DFT results

Crystal, Symmetry, System, Functional, Remark, Result
Mg5Pt6In intermetallic, Immm, -, r2SCAN+rVV10, -, density of states N(E) averaged over approximately EF ± 0.4 eV 0.212 states/eV per atom
TiTaAl4 intermetallic, I-4m2, "Ga-on-Al substitution (next to 8 Al and 4 Ti), 1 of 16 replaced", r2SCAN+SOC, -, density of states N(E) averaged over approximately EF ± 0.4 eV 0.452 states/eV per atom
Sn7Ge4Si, P3m1, "neutral Si antisite on the Ge site (site 1 of 4), supercell of 36 atoms", HSE06, -, density of states N(E) averaged over approximately EF ± 0.4 eV 0.067 states/eV per atom
VMo3S5Se3, P3m1, "neutral vanadium antisite on the Mo site (site 2 of 3), supercell of 36 atoms", r2SCAN+D3(BJ), -, density of states N(E) averaged over approximately EF ± 0.4 eV 0.180 states/eV per atom; degree of spin polarisation around EF -19.05 %; net μ_spin per cell 3.011 Bohr magnetons; maximum spin magnetic moment on a single atom 0.978 Bohr magnetons
Nb2W2S7Te, Cm, "Bi substituting for Nb (6-fold site), 1 in 8", r2SCAN+SOC, "doubtful: the cells may differ in a second way, such as a distortion that only some of them made, so their differences needn't come from the stated change", density of states N(E) averaged over approximately EF ± 0.4 eV 0.342 states/eV per atom
TiZrCSe, P63mc, -, HSE06, -, density of states N(E) averaged over approximately EF ± 0.4 eV 0.223 states/eV per atom
Ir2CoAl3 intermetallic, P4/mmm, "neutral missing Co atom, supercell of 24 atoms", r²SCAN, -, density of states N(E) averaged over approximately EF ± 0.4 eV 0.223 states/eV per atom; degree of spin polarisation around EF 0.72 %; net μ_spin per cell 1.526 Bohr magnetons; maximum spin magnetic moment on a single atom 0.859 Bohr magnetons
ZrPdAl5 intermetallic, P4/mmm, -, r²SCAN, -, density of states N(E) averaged over approximately EF ± 0.4 eV 0.358 states/eV per atom